Within RPBE ΔSCF on r2SCAN+rVV10 geometries, an N atom (in C8H20N2Si; bonded to H, C and Si, and to Ru of the surface) of reacted SiH2(NHtBu)2 (split into C8H20N2Si (on O and Ru) and 2 × H (on Ru)) on Ru(0001)-(2×2) with 0.25 ML of O in hcp sites (coverage 0.57 × 10¹⁴ cm⁻²) (remark: its lab check passed, but had no case like this; other products may be lower) is found to have a core-level N 1s binding energy (from the Fermi level, calibrated to one measured line) of 398.34 eV.

Within DD-PBE0 on r2SCAN geometries, one additional Ni atom in an amorphous SiOₓ network with x = 1.75 (net charge +1, Fermi energy at midgap, cell average over ground-state sites) (remark: not checked against measurements; the glass is a bond-switching model) is found to have a solution energy (against a free Ni atom) of -1.17 eV.

intermetallic Al₃Sc (space group Pm-3m, cubic) (L12 structure, confined uniaxial strain perpendicular to (100), laterally clamped cell) was studied in r²SCAN (remark: past the first instability in r2SCAN), where its in-plane normal stress (along [010], at the highest stress, positive in tension) equals 5.59 GPa, its in-plane normal stress (perpendicular to [010] in the plane, at the highest stress, positive in tension) equals 5.59 GPa, its shortest Al-Al distance (among the unstrained crystal's neighbours, at the highest stress) equals 2.89 Å, its longest Al-Al distance (among the unstrained crystal's neighbours, at the highest stress) equals 3.35 Å, its shortest Al-Sc distance (among the unstrained crystal's neighbours, at the highest stress) equals 2.89 Å and its longest Al-Sc distance (among the unstrained crystal's neighbours, at the highest stress) equals 3.35 Å.

the reaction Rh(hfac)(CO)2* → Rh(CO)2* + hfac* on Rh(211) precovered with 5.6 CO per nm² (1.78 nm² cell, hfac: hexafluoroacetylacetonate) was studied in r2SCAN+rVV10//rev-vdW-DF2 (remark: the same calculation in rev-vdW-DF2 missed its lab check on clean surfaces' barriers; the barrier may be too high, as the path starts above the reactants' lowest state; DFT didn't follow the whole path; the slab's lower magnetic state isn't used), where its activation barrier from the adsorbed reactant equals 1.32 eV and its energy of the transition state relative to the gas-phase reactant equals -2.00 eV.

interstitial H in the HfO₂/Ge(001) interface region (3.8 Å into the amorphous HfO2 from interface 1, the upper (001) face of Ge against HfO2, bonded to 1 O at charge +1, bonded to 3 Hf at charge -1) was studied in r²SCAN (remark: one site in one model; one charge is only metastable; includes a wider rearrangement of the stack; its rebonding leaves an atom further out short of a bond; the same calculation in HSE06 missed its lab check), where its transition level above valence band of Ge (0/-1) equals -0.04 eV.

Within ωB97M-V/SMD//B3LYP-D4 with no outer waters, [Hf(C₃H₂O₄)(OH)(H₂O)₅]+ (solvent: water) (square antiprismatic, singlet, ligand bound by 2 carboxyl O; ligand, in any protonation state: malonate) is found to have a HOMO energy of -10.090 eV, a LUMO energy (may be a diffuse state) of 0.451 eV, a continuum solvation energy of -488.9 kJ/mol and a dipole moment (about the center of mass) of 20.77 D.

Within r2SCAN+rVV10//rev-vdW-DF2, the reaction Ir(cyclo[C(CH2CH2)CHCHCHCH])(chd)* → Ir(chd)* + cyclo[C(CH2CH2)CHCHCHCH]* on Ir(100) (chd: 1,3-cyclohexadiene) (remark: the same calculation in rev-vdW-DF2 missed its lab check; an adsorbate's ring lies on the surface, and has nearly left its metal) is found to have an activation barrier from the adsorbed reactant of 0.76 eV.

Within r2SCAN+rVV10, the band of the O-H stretch of hydrogen-bonded OH bonded to Hf and In (one mode per cell) at the reacting site after the step O-H* + InMe3 → O-InMe2* + CH4 on hydroxyl-terminated monoclinic HfO₂(-111) with 2.3 terminal and 2.3 bridged OH per nm² (supercell cross-section 1.3 nm²) (remark: not checked against measurements; noisy force constants; the product may have lower forms) is found to have an infrared intensity (per cell, field normal to the surface) of 0.0 km/mol.

the reaction TiCpCl3* + H* → TiCpCl2* + HCl* on Si-terminated C54-TiSi2(111) precovered with 13.9 H per nm² (cell cross-section 1.36 nm^2) was studied in rev-vdW-DF2 (remark: this method missed its lab check on clean surfaces' barriers; the surface itself rearranges; may include a further rebuilding of the surface), where its activation barrier from the separately adsorbed reactants equals 1.49 eV.

A Zn atom (bonded to 4 O at 1.91 to 2.00 Å) (the higher in coupling of 2 such) in non-crystalline In–Ga–Zn oxide with [In]:[Ga]:[Zn] = 2:1:2 (undefected host, quenched structure no. 5) was studied in LAK on r2SCAN geometries (remark: such values missed their lab check; a learned potential made the glass), where its quadrupole coupling C_Q of ⁶⁷Zn equals -18.4 MHz.

A Zn atom (bonded to 3 O; to 4 O without the defect; 2.55 Å from the defect) at an O vacancy holding one H (charge +1; as H on metal; the missing O was bonded to 1 Ga and 2 Zn; nearest metals Ga at 1.8 Å, Zn at 1.9 Å, Zn at 2.6 Å, Zn at 3.4 Å and Ga at 3.4 Å) in amorphous oxide of Ga and Zn in the atomic ratio 1:2 was studied in r²SCAN (remark: such values missed their lab check; a learned potential made the glass), where its quadrupole coupling C_Q of ⁶⁷Zn equals 52.2 MHz and its field-gradient asymmetry η equals 0.29.

Within r²SCAN, B on Ge's site next to Sb on Si's site in zinc-blende SiGe (space group F-43m) (an ordered alloy, charge 0, C3v symmetry, local vibrational mode: the highest of 3, 2-fold degenerate) is found to have an isotope shift of the harmonic wavenumber (¹⁰B in place of ¹¹B at the defect's B) of 24.5 cm-1.

Within HSE06, the point defect Pᵢ in orthorhombic YF₃ (remark: a lower state may be missing; this method missed its lab check on levels) is found to have an emission width at 300 K (hole capture at charge 0) of 0.86 eV.

TaCl5 adsorbed on Si(111), with one Cl on each top Si atom (coverage 0.87 per nm², intact) was studied in ωB97M-V//r2SCAN+rVV10 (remark: not checked against measurements), where its adsorption energy (negative if bound) equals -0.41 eV.

the first transition state in the aqueous cleavage of the Ge-O bond of Ge(GeH3)2(OH)-OGeH3 (a cluster model of germanium's native oxide) by HF (3 further explicit waters, etchant at 1 mol/L, associative path; at this point: Ge-F forms and H transfer) was studied in ωB97M-V/SMD//B3LYP-D4, where its Ge-O Wiberg bond order (bond to the leaving group) equals 0.61, its intrinsic atomic orbital charge on the central Ge equals 0.92 e, its intrinsic atomic orbital charge on the leaving O equals -0.82 e and its Ge-F Wiberg bond order (forming bond) equals 0.24.

Within rev-vdW-DF2, the band of the torsion of NH2 bonded to Ga (mixed with the Ga-N stretch of NH2 bonded to Ga; the 2nd highest in wavenumber of 4 such; one mode per cell) on GaN(0001) with three NH₂ and one NH₃ per four surface Ga atoms (one adsorbate on each) (supercell cross-section 1.0 nm²) (remark: the slab has an unscreened polarization field) is found to have a harmonic wavenumber of 517 cm-1.

Within r²SCAN, Ti substituting for Ni at the Σ7 (321)[-111] symmetric tilt grain boundary in CsCl-type NiAl (solute swapped for a Ni atom 2.1 Å from the plane of the boundary, one per 0.92 nm² of boundary area) (remark: not checked against measurements) is found to have a segregation energy from a substitutional site in bulk NiAl (negative if bound) of -0.93 eV.

Within harmonic transition-state theory on optB88-vdW//rev-vdW-DF2, the reaction Ni(CH2CHCH2)(Cp)* → Ni(CH2CHCH2)* + (Cp)* on Ni-terminated δ-Ni2Si(100) (axes b < a < c) precovered with 3.8 Cl per nm² (cell cross-section 1.05 nm^2) (remark: the same calculation in rev-vdW-DF2 missed its lab check on clean surfaces' barriers; the layer rearranges into a higher form than its reference, and a lower one may exist; close to its periodic image, so may depend on the cell's size; DFT didn't follow the whole path; may be too fast, as any rise to the separated fragments isn't counted) is found to have a log10 of the forward rate constant in s⁻¹ (200 °C) of 8.8, a log10 of the forward rate constant in s⁻¹ (300 °C) of 9.6, a log10 of the forward rate constant in s⁻¹ (400 °C) of 10.2 and a log10 of the reaction probability per collision from the gas (300 °C, if the layer doesn't block it) of 0.0.

GeH₄ + SiH₂I₂ → GeH₃I + SiH₃I (gas-phase ligand exchange) was studied in ωB97X-D3(BJ), where its activation entropy at 298 K and 1 bar (from separated reactants, singlet path) equals -131.8 J/(mol K) and its zero-point contribution to the activation enthalpy (from separated reactants, singlet path) equals 4.5 kJ/mol.

one Cl atom on defective freestanding ML h-BN (single V_N) (relaxed defect has inequivalent sides, one taken as the top) was studied in transition-state theory on rev-vdW-DF2 on r2SCAN+rVV10 geometries (remark: not checked against measurements; the atom probably desorbs more easily than it passes; assumes that the spin changes freely; rough, by a factor of ten or more; no tunnelling), where its log10 of the rate of crossing the barrier through the sheet in s⁻¹ (from where it lands from above, 25 °C) equals -79.4 and its log10 of the rate of crossing the barrier through the sheet in s⁻¹ (from where it lands from above, 400 °C) equals -28.5.

Within r2SCAN+rVV10, Zn 4-atom cluster supported on TiN(111) with a complete NH layer occupying the next layer of N sites (most stable configuration found, no reaction with the surface) (remark: this method missed its lab check; includes a change of depth between the clusters; an idealized termination) is found to have an energy to detach one atom as an isolated adatom of 0.95 eV and an energy to split into adsorbed clusters of 2 and 2 atoms of 1.29 eV.

Within r²SCAN, Mg migration by the vacancy mechanism in Os (space group P63/mmc) (on Os's site, paired with a vacancy of Os) (remark: not checked against measurements) is found to have a migration barrier (within the (001) plane) of 3.21 eV, a upper bound on the migration barrier (in all three dimensions) of 3.31 eV, a top of the highest hop in which the guest moves (above the lowest guest-vacancy pair) of 1.03 eV and a solute-vacancy binding energy (positive if they attract) of 0.39 eV.

Within LDA, an SnS-type monolayer of SnGeSeTe (Ge and Se above, Sn and Te below) (relaxed from a polar start) (remark: not checked against measurements; another form is lower than the polar one) is found to have a valence band maximum relative to the vacuum above of -4.536 eV and a conduction band minimum relative to the vacuum above of -3.870 eV.

An ordered monolayer of the alcohol C18H38O (R-OH → RO* + H*, R = octadecyl, H* on a surface anion) on bare tetragonal SrTiO3(001), SrO-ended was studied in rev-vdW-DF2 (remark: not checked against measurements; a small difference, which magnifies errors), where its reaction energy per added molecule (on going from 3.30 to 4.95 per nm², negative if favourable) equals -2.6 eV.